| Crystal | Symmetry | Functional | Remark | Result |
|---|---|---|---|---|
| ScPt2Si | Cmcm | r²SCAN | - | enthalpy of formation -1.21 eV per atom |
| Pnma LaGaO3(100) on Pnma LaRhO3(100) | - | r2SCAN+rVV10 with HSE06 band edges | - | VBO (film − the substrate) -1.52 eV; CBO (film − the substrate) 1.84 eV |
| AlNi/a-Al2O3 interface | - | r²SCAN | a learned potential made the glass | vacuum work function of the electrode cleaved from the insulator 4.27 eV; rigid work of separation 1.44 J/m² |
| 1L-Mo0.5W0.5S2/1L-WSSe | - | HSE06 with r2SCAN's spin-orbit shift | - | computed bandgap of the bottom layer 1.90 eV; computed bandgap of the top layer 2.05 eV |
| NaCl-type holmium monosulfide (100) with a cubic neodymium monoselenide (100) overlayer | - | r2SCAN+rVV10 | - | work of separation W_sep 0.737 J/m²; shortest nearest-neighbour distance across the interface 2.96 angstrom; contact potential difference 0.241 eV |
| P63/mmc Ti(10-11) on P-1 CaGe2O5(10-1) | - | r2SCAN+rVV10 | - | shortest nearest-neighbour distance across the interface 1.88 angstrom; interface dipole Δ -1.32 eV |
| SrSnO3/KTaO3 on BaTiO3(001) | - | a dielectric-dependent hybrid with spin–orbit coupling | - | VBO (first layer − the second layer) -0.425 eV; computed bandgap of the first layer 4.50 eV; computed bandgap of the second layer 3.77 eV |
| ZrGe | Pnma | r²SCAN | - | cell volume per atom 18.8 Å^3/atom |
| monoclinic niobium pentoxide (100) with a rhombohedral calcium hexafluoroplatinate (01-12) overlayer | - | r2SCAN+rVV10 | - | work of separation W_sep 0.911 J/m²; shortest nearest-neighbour distance across the interface 2.21 angstrom; interface dipole Δ 0.541 eV |
| junction between Al0.4375Ga0.5625P0.6875Sb0.3125 and GaAs0.9375Sb0.0625, strained to GaAs (001) | - | HSE06 with spin–orbit coupling | - | CBO (second layer − the first layer) -0.268 eV; VBO (first layer − the second layer) -0.108 eV; computed bandgap of the first layer 1.51 eV; computed bandgap of the second layer 1.13 eV |
| P-3m1 La2O3(0001) on R-3m Ba3V2O8(0001) | - | r2SCAN+rVV10 with HSE06 band edges | - | VBO (film − the substrate) 0.533 eV; CBO (film − the substrate) 0.465 eV |
| Fm-3m TbTe(100) on Fm-3m TaN(100) | - | r2SCAN+rVV10 | - | work of separation W_sep 1.27 J/m²; shortest nearest-neighbour distance across the interface 2.33 angstrom; contact potential difference 0.180 eV |
| junction between In0.4375Al0.1875Ga0.375P and In0.75Al0.25P, strained to GaAs (001) | - | HSE06 with spin–orbit coupling | - | CBO (second layer − the first layer) -0.109 eV; VBO (first layer − the second layer) -0.0662 eV; computed bandgap of the first layer 2.18 eV; computed bandgap of the second layer 2.00 eV |
| Fm-3m CrN(100) on R-3m KYS2(10-14) | - | r2SCAN+rVV10 | - | work of separation W_sep 0.679 J/m²; shortest nearest-neighbour distance across the interface 2.53 angstrom; interface dipole Δ 0.577 eV |
| cubic strontium selenide (100) with a tetragonal Sr4P2O(001) overlayer | - | r2SCAN+rVV10 | - | work of separation W_sep 0.522 J/m²; shortest nearest-neighbour distance across the interface 3.06 angstrom; interface dipole Δ -0.341 eV |
| Pm-3m CuAu3(100) on Fm-3m TaN(100) | - | r2SCAN+rVV10 | - | work of separation W_sep 2.25 J/m²; shortest nearest-neighbour distance across the interface 2.40 angstrom; contact potential difference 1.88 eV |